Computed values

| formula | symmetry | case | method | remark | result |
|---|---|---|---|---|---|
| tetragonal FeNiGa₂ | P4/mmm | point defect Ru_{Fe}, substitution level 1/8 | DFT-r2SCAN | doubtful: the cells may be in different spin or electronic states, so their differences needn't come from the stated change | substitutional energy -2.3 eV |
| AlGeTe₃ | - | ultrathin sheet | DFT-PBEsol | - | work function φ 5.0 eV |
| rhombohedral Ti₂In₂N | R-3m | point defect Nᵢ⁰, vs. pure elements, 35 atoms/cell | DFT-HSE06 | doubtful: it includes the strain energy of another functional's geometry | ΔEf 0.4 eV |
| Rb3CrH6 | Fm-3m | - | DSH | - | calculated maximum bandgap in the neighbourhood of the Fermi energy 6.213 eV; calculated E_LUMO − E_HOMO 6.213 eV; largest local spin magnetic moment μ_spin 3.176 μB |
| tetragonal MgZnS₂ | I-42d | (110) surface plane, 9.8 Å thick | BLYP | - | E_vac − E_CBM 2.8 eV |
| monoclinic Pd₃PtGe₂ | C2/c | point defect Sb_{Ge}, substitution level 1/8 | DFT-r2SCAN | - | density of states within about 0.4 eV of the Fermi energy 0.269 states/eV per atom |
| tetragonal MnGaGe | P4/nmm | point defect Al_{Ga}, substitution level 1/8 | HISS | - | density of states within about 0.4 eV of the Fermi energy 0.254 states/eV per atom; spin polarization near the Fermi level 3.08 %; total spin magnetic moment of the cell 32.71 μB; largest local spin magnetic moment μ_spin 4.316 μB |
| orthorhombic LaNiSnSi | Cmcm | - | MACE-MPA-0 (machine-learned potential) | without LO-TO splitting | highest Γ-point phonon frequency 286 cm⁻¹ |
| tetragonal WFePd₆ | P4/mmm | point defect Pd_{Fe}⁰, vs. pure elements, 32 atoms/cell | DFT-r2SCAN | doubtful: the run may have ended in a false, metastable or unconverged electronic or spin state | ΔEf -0.4 eV |
| Ba4PbAt4 | - | (001) film, about 11 Å thick (on the ordered crystal's own axes), with I for the outermost At | HSE12 | - | valence band maximum below the vacuum level 3.3 eV |
| tetragonal Ba₂SnBi₂ | P4/mbm | - | DFT (LDA) | doubtful: it includes the strain energy of another functional's geometry | formation energy per atom -0.7 eV per atom |
| tetragonal RuAl₅ | I4/mcm | point defect Pd_{Ru}, substitution level 1/8 | DFT-PBEsol | - | density of states within about 0.4 eV of the Fermi energy 0.418 states/eV per atom |
| antiperovskite Y₃AlC | - | point defect Hg_{Al}, substitution level 1/8 | SCAN+rVV10 | doubtful | total spin magnetic moment of the cell 0.405 μB; largest local spin magnetic moment μ_spin 0.022 μB |
| trigonal NaRhS₂ | P-3m1 | (11-20) surface plane, 10.8 Å thick | DFT-HSE06 | - | mean nearest-neighbour distance 2.432 Å; height difference between the highest and lowest nuclei in the film 9.085 Å; minimum interatomic distance 2.235 Å |
| tetragonal AgCuCdSiTe₄ | I-4 | point defect Pb_{Cu}, doped with 12.5% lead | DFT-HSE06 | - | calculated E_LUMO − E_HOMO 0.000 eV |
| orthorhombic CdHg₂SeTe₂ | Imm2 | - | DFT-PBEsol | - | bulk modulus 45 GPa |
| tetragonal Zr₁₃Re₂Te₁₂ | I4 | middle dopant–dopant configuration | SevenNet-l3i5 (machine-learned potential) | - | binding energy Eb of the defect pair (negative for attraction) -0.241 eV |
| hexagonal GaAl₅ | P-6m2 | point defect Sn_{Ga}, substitution level 1/4 | DFT-r2SCAN | - | substitutional energy 0.8 eV |
| tetragonal PbTe₃ | P4/nmm | - | rev-vdW-DF2 | - | density of states within about 0.2 eV of the Fermi energy 0.502 states/eV per atom |
| rhombohedral CsHfTe₂ | R3m | - | HISS | - | density of states within about 0.4 eV of the Fermi energy 0.398 states/eV per atom |
| orthorhombic CdHg₃ZnSe₅ | Imm2 | - | Stillinger-Weber (force field) | - | bulk modulus 54 GPa |
| InAl4P4As | Imm2 | neutral P vacancy (site 2 of 4), 30-atom cell | HISS | - | total spin magnetic moment of the cell 1 μB; largest local spin magnetic moment μ_spin 0.062 μB |
| RhPtGe | F-43m | neutral Pt-on-Rh antisite, 24-atom cell, from the pure elements | DFT-HSE06 | doubtful: it includes the strain energy of another functional's geometry | ΔEf 0.1 eV |
| Y6Cu2ZnAg3 | I4mm | - | PET-OMAD-S (machine-learned potential) | - | bulk modulus 69 GPa |